{"formula": "CH3OH* dissociation to CH3O* + H* on CO/Ru(10-15) with 8.9 CO species/nm²", "case": "A = 1.35 nm²", "xc": "RPBE//rev-vdW-DF2", "remark": "the layer rearranges into a higher form than its reference, and a lower one may exist; the search may have missed a lower arrangement of the layer; any barrier to entering the layer is left out", "saddle-point energy with respect to the gaseous reactant [eV]": 0.88}